1. α-cristobalite SiO$_{2}$(101) surface with 4.9 single silanol groups per nm², C atom (in C12H16HfN; bonded to 3 H and C; one of 2 alike) of the adsorbed product of the step O-Hf(MeCp)2(OMe)* + NH3 → O-Hf(MeCp)2(NH2)* + MeOH (earlier: Hf(MeCp)2Me(OMe) binds at O-H and loses Me as CH4), adsorbed at a surface density of 0.61 × 10¹⁴ per cm²: PBEsol ΔSCF on r²SCAN+rVV10 geometries (remark: its lab check passed, but had no case like this; the product may have lower forms) C 1s core-level binding energy (CLBE, from the surface's pre-adsorption vacuum level, aligned to one measured peak) 290.77 eV